Calculated properties

intermediate in the gas-phase ligand-exchange reaction Al(C2H5)F2 + Zn(C2H5)2 → Al(C2H5)2F + Zn(C2H5)F, singlet state, old and new bonds both present; ωB97X-D3(BJ); distance between the Al and F atoms whose bond is broken in the reaction: 1.74 Å; MBO of the Al–F bond that breaks in the reaction: 0.76; distance between the Zn and C atoms whose bond is broken in the reaction: 2.09 Å; MBO of the Zn–C bond that breaks in the reaction: 0.62; aluminum–carbon distance for the bond that the reaction forms: 2.18 Å; aluminum-carbon bond order from Mayer analysis for the bond that the reaction forms: 0.47
an intermediate of the gas-phase ligand exchange RuF5 + Al(CH3)2Cl → RuClF4 + Al(CH3)2F, quartet, with both the old and the new bonds; ωB97X-D3(BJ); aluminum–fluorine distance for the bond that the reaction forms: 1.77 Å; aluminum-fluorine bond order from Mayer analysis for the bond that the reaction forms: 0.70
product adduct in the gas-phase ligand-exchange reaction of ReF6 with AlH3 to give ReHF5 and AlH2F, 2S+1 = 2; ωB97X-D3(BJ); aluminum–fluorine distance for the bond that the reaction forms: 1.83 Å; aluminum-fluorine bond order from Mayer analysis for the bond that the reaction forms: 0.57
intermediate of the gas-phase ligand exchange AlF3 + Al(N(CH3)2)3 → Al(N(CH3)2)F2 + Al(N(CH3)2)2F, singlet state, old and new bonds both present; ωB97X-D3(BJ); aluminum–fluorine distance for the bond that the reaction forms: 1.86 Å; aluminum-fluorine bond order from Mayer analysis for the bond that the reaction forms: 0.51